Simulation summary

Within HSE, YAlO₃ perovskite is found to have a HSE06 differential Raman cross section per unit volume of the most intense peak above 50 cm⁻¹ of 17.9 10⁻⁹ per cm and steradian, a sum of HSE06 scattering efficiencies of all Raman peaks above 50 cm⁻¹ excluding longitudinal optical phonons of 98.5 10⁻⁹ per cm and steradian, a fraction of the total integrated Raman intensity in the strongest peak (HSE06) of 18 % and a highest Γ-point phonon frequency without LO–TO splitting (HSE06) of 739 cm-1.